First-principles data

Crystal & Symmetry & Case & Functional & (0001) out-of-plane strain [%] \\
\hline
Ge3Si3N8 & P-6 & +3% biaxial strain in the (0001) plane & PBEsol & -1.099 \\
Ti$_{5}$C$_{2}$N$_{3}$ & R-3m & (0001) biaxial strain, ε = +1% & PBEsol & -0.549 \\
HgCd$_{2}$F$_{6}$ & P-3m1 & (0001) biaxial strain, ε = +3% & r2SCAN & -3.810 \\
InGa3TeSe3 & P3m1 & +3% biaxial strain in the (0001) plane & PBE+D3(BJ) & -2.437 \\
2H-gallium(II) sulfide & - & (0001) biaxial strain, ε = -1.6% & PBE+D3(BJ) & 0.743 \\
MoWSe$_{2}$Te$_{2}$ & P3m1 & (0001) biaxial strain, ε = -1.5% & rev-vdW-DF2 & 0.758 \\
Mg$_{2}$GeSiO$_{6}$ & R3 & (0001) biaxial strain, ε = -0.5% & PBEsol & 0.259 \\
W$_{3}$Ta$_{2}$N$_{5}$ & P-6m2 & (0001) biaxial strain, ε = +0.8% & PBE & -0.481 \\
NaPd$_{2}$ & P6$_{3}$/mmc & (0001) biaxial strain, ε = +1.2% & PBE & -0.770 \\
In$_{2}$CS & P3m1 & (0001) biaxial strain, ε = -1% & PBEsol & 0.480 \\
ordered Mg$_{0.5}$Hg$_{0.5}$Se & R3m & (0001) biaxial strain, ε = +0.8% & PBE & -0.662 \\
YAlO3 & R-3c & +0.75% biaxial strain in the (0001) plane & PBEsol & -0.379 \\